compound; space group; functional; result
rubidium hexafluoroplatinate(IV) (Rb₂PtF₆); P3̄m1, no. 164; HSE06@PBE; theoretical minimum direct band gap 4.828 eV
ordered Zn₂Sn₀.₅Si₀.₅O₄; P3m1, no. 156; optPBE-vdW; E_form -1.8 eV atom⁻¹